otherwise uncovered GaP(110), reaction CH3* + H* → CH4(g) (recombinative desorption) at two bonded surface atoms (Ga-CH3 and P-H), 1.25 nm² supercell
functional: HSE06-D3(BJ)//r2SCAN+rVV10
remark: not checked against measurements
ΔE$_{rxn}$ (to separated products): 0.24 eV
energy change to the adsorbed products, before desorption: 0.01 eV
desorption energy E$_{des}$ of the gaseous product: 0.23 eV

bare Au(111), reaction WF6 → WF5* + F* (dissociative adsorption), 1.16 nm² cell
functional: rev-vdW-DF2//r2SCAN+rVV10
remark: not checked against measurements; a structure isn't fully relaxed
E(product) − E(separated reactants): 1.96 eV

CCHCHCHCHC(a) → CCHCHCHCC(a) + H(a) on the Ir(111) surface with a preadsorbed nitrogen density of 3.9 atoms/nm², surface cell area 1.03 nm²
functional: optB88-vdW//rev-vdW-DF2
remark: not checked against measurements; the layer rearranges into a higher form than its reference, and a lower one may exist
energy of reaction with all species adsorbed separately: 0.34 eV

amorphous-phase Y$_{2}$O$_{3}$, reaction Y-O + H2 → Y-H + H-O of one molecule with one Y-O bond, average of 2 typical bonds
functional: r2SCAN+rVV10
remark: this method missed its lab check on reaction energies; a learned potential made the glass; the search is unsure in glasses with a metal; many such bonds gave no path; at some sites the attacked bond doesn't fully break
ΔE$_{r}$ with respect to the isolated gas molecule and the empty glass host (exothermic if < 0): 0.92 eV

CH$_{3}$NCH(ads) → CH$_{2}$NCH(ads) + H(ads) on the Pt(111) surface
functional: r2SCAN+rVV10//rev-vdW-DF2
remark: not checked against measurements
energy of reaction with all species adsorbed separately: 0.15 eV

the reaction Si3H8* → SiH3SiHSiH3* + H* on Si/Ti-terminated Ti5Si3(0001)
functional: optB88-vdW//rev-vdW-DF2
remark: not checked against measurements; the program warned about an electronic state
energy of reaction with all species adsorbed separately: -1.61 eV

α-Al$_{2}$O$_{3}$(0001) covered by 5.1 terminal F and 5.1 bridging F atoms per nm², etch step *AlF + *O + HF(g) → *AlF-F + *O-H (HF splitting its H-F bond), at a site with one Al that starts bonded to O at 1.78, O at 1.80, O at 1.88, O at 1.92, O at 1.97 and F at 1.89 Å, 1.37 nm² cell
functional: RPBE//r2SCAN+rVV10
remark: not checked against measurements; an adsorbed atom ends beneath the surface; other bonds change too
energy change on forming the product from the separated reactants at the most favourable site identified: 1.26 eV

Ni adatom formation via Ni(CH$_{3}$CH(CH$_{3}$)NCHCHNC(CH$_{3}$)CH$_{3}$)* → Ni* + CH$_{3}$CH(CH$_{3}$)NCHCHNC(CH$_{3}$)CH$_{3}$* on the Al-terminated (10$\bar{1}$1) face of Ni$_{2}$Al$_{3}$
functional: RPBE//rev-vdW-DF2
remark: this method puts whole depositions too far uphill
energy of reaction with all species adsorbed separately: -0.54 eV

amorphous-phase CaMgSi$_{2}$O$_{6}$, reaction Si-O + HF → Si-F + H-O of one molecule with one Si-O bond, at one 1.6 Å bond picked as typical, with the attacked Si bonded to 4 O, and the leaving O to 1 Si, 1 Mg and 1 Ca at angles of 118° and 144° to the bond
functional: PBE0-D3(BJ) on r2SCAN+rVV10 geometries
remark: the same calculation in r2SCAN+rVV10 missed its lab check on reaction energies; a learned potential made the glass; other bonds change too; the search is unsure in glasses with a metal; the molecule splits at another bond first
ΔE$_{r}$ with respect to the isolated gas molecule and the empty glass host (exothermic if < 0): -0.14 eV

SiH$_{2}$CH$_{3}$(ads) → SiHCH$_{3}$(ads) + H(ads) on tetragonal MoSi$_{2}$(110) (Mo/Si termination)
functional: r2SCAN+rVV10//rev-vdW-DF2
remark: not checked against measurements
energy of reaction with all species adsorbed separately: -0.38 eV

amorphous-phase Ta$_{2}$O$_{5}$, reaction Ta-O + CH3OH → Ta-OCH3 + H-O of one molecule with one Ta-O bond, average of 3 typical bonds
functional: r2SCAN on r2SCAN+rVV10 geometries
remark: the same calculation in r2SCAN+rVV10 missed its lab check on reaction energies; a learned potential made the glass; the search is unsure in glasses with a metal; at some sites the attacked bond doesn't fully break; at some sites it includes a lasting rearrangement of the glass
ΔE$_{r}$ with respect to the isolated gas molecule and the empty glass host (exothermic if < 0): 1.67 eV

reaction Rh(cod)(Cp)* + O* → Rh(cod)* + cyclo[CH(O)CHCHCHCH]* on Rh(100), cod: 1,5-cyclooctadiene
functional: optB88-vdW//rev-vdW-DF2
remark: this method puts whole depositions too far uphill
energy of reaction with all species adsorbed separately: -1.79 eV

clean GaAs(110), etch step (*As)2(*AsCl)GaCl → the surface without it + GaCl(g) (GaCl leaving; once the site has reacted with 1 Cl2), 1.35 nm² surface cell
functional: r2SCAN+rVV10
remark: not checked against measurements; it's only for a move to another site
ΔE$_{r}$ with products still adsorbed: 1.57 eV

amorphous-phase La$_{2}$Si$_{2}$O$_{7}$, reaction Si-O + NH3 → Si-NH2 + H-O of one molecule with one Si-O bond, lowest identified by screening such bonds
functional: rev-vdW-DF2 on r2SCAN+rVV10 geometries
remark: the same calculation in r2SCAN+rVV10 missed its lab check on reaction energies; a learned potential made the glass; the search is unsure in glasses with a metal
ΔE$_{r}$ with respect to the isolated gas molecule and the empty glass host (exothermic if < 0): -0.13 eV

surface reaction MoF5(ads) + SiI3(ads) → MoF4(ads) + SiFI3(ads) on Si-terminated Mo5Si3(110)
functional: optB88-vdW//rev-vdW-DF2
remark: this method puts whole depositions too far uphill
energy of reaction with all species adsorbed separately: 0.88 eV

Hf(NH$_{3}$)F$_{2}$* → Hf(NH$_{3}$)F* + F* on Hf/N-terminated HfN(100)
functional: optB88-vdW//rev-vdW-DF2
remark: this method puts whole depositions too far uphill
energy of reaction with all species adsorbed separately: 0.92 eV

GaAs(110) surface without adsorbates, reaction Te (adatom) + As (top layer) → Te (top layer) + As (adatom) (an adatom's exchange into the top layer), 1.35 nm² surface cell
functional: HSE06-D3(BJ)//r2SCAN+rVV10
remark: not checked against measurements
reaction energy: 0.24 eV

amorphous-phase As$_{2}$Se$_{3}$, reaction Se-Se + H2O → Se-OH + H-Se of one molecule with one Se-Se bond, representative 2.37 Å Se–Se bond, attacked Se with 1 Se + 1 As neighbours, leaving Se with 1 Se + 1 As at 101° to the bond
functional: r2SCAN on r2SCAN+rVV10 geometries
remark: the same calculation in r2SCAN+rVV10 missed its lab check on reaction energies; a learned potential made the glass
ΔE$_{r}$ with respect to the isolated gas molecule and the empty glass host (exothermic if < 0): 1.31 eV

pristine NiO(100) surface, etch step *OH + *OH → *O + H2O(g) (H2O forming from OH and a neighbouring OH; once the site has reacted with 2 HF), 1.38 nm² surface cell
functional: HSE06-D3(BJ)//r2SCAN+rVV10
remark: not checked against measurements; no Hubbard U; other bonds change too; the initial surface may have a lower form; the reference surface relaxed to a lower form
reaction energy to separated products at the most favorable site found: 0.96 eV

hydrogenated amorphous carbon (a-C:H, 36 at.% H, C$_{96}$H$_{54}$ cell), reaction C=C + NH3 → C(NH2)-CH of one molecule with one C=C bond, average of 3 typical bonds
functional: rev-vdW-DF2 on r2SCAN+rVV10 geometries
remark: the same calculation in r2SCAN+rVV10 missed its lab check on reaction energies; the glass is a bond-switching model
ΔE$_{r}$ with respect to the isolated gas molecule and the empty glass host (exothermic if < 0): 1.19 eV

the reaction Al(CH3)Br* → AlBr* + CH3* on Al-terminated D023-ZrAl3(110)
functional: optB88-vdW//rev-vdW-DF2
remark: this method puts whole depositions too far uphill
energy of reaction with all species adsorbed separately: 0.42 eV

Si$_{0.5}$Ge$_{0.5}$(100)-(2×1):Cl (one Cl per dimer atom), etch step (*Si)GeCl3 + H(g) → *Si• + GeHCl3(g) (H• breaking the last Ge-Si back bond, from the Ge side; once the site has reacted with 2 Cl2), at a site with one Ge that starts bonded to Cl at 2.18, Cl at 2.18, Cl at 2.20, Cl at 2.77 and Si at 2.53 Å, whose 2.53 Å bond breaks, 1.22 nm² cell
functional: RPBE//r2SCAN+rVV10
remark: not checked against measurements; includes the strain of a crowded layer; may include the relief of strain in an etched pit; one random arrangement of the alloy; other bonds change too
ΔE (separated reactants → separated products): -5.36 eV

GaF$_{3}$(01$\bar{1}$2) plus one GaF$_{3}$ unit, ligand transfer F* + Si(CH3)4 → CH3* + SiF(CH3)3, which hands CH3 to the added Ga atom (originally bonded to 6 F), 2.01 nm² surface cell
functional: r2SCAN+rVV10
remark: not checked against measurements; a surface atom is also pulled from its site
energy change from the separated reactants to the products as adsorbed, desorption not included: -2.12 eV

amorphous-phase MgSiO$_{3}$, reaction Si-O + HBr → Si-Br + H-O of one molecule with one Si-O bond, scission of one typical 1.61 Å bond, first shell of attacked Si: 4 O, of departing O: 1 Si + 2 Mg, O-centered angles involving this bond 112° and 125°
functional: PBE0-D3(BJ) on r2SCAN+rVV10 geometries
remark: the same calculation in r2SCAN+rVV10 missed its lab check on reaction energies; a learned potential made the glass; other bonds change too; the search is unsure in glasses with a metal; the molecule splits at another bond first; counted from a lower form of the glass
ΔE$_{r}$ with respect to the isolated gas molecule and the empty glass host (exothermic if < 0): 1.04 eV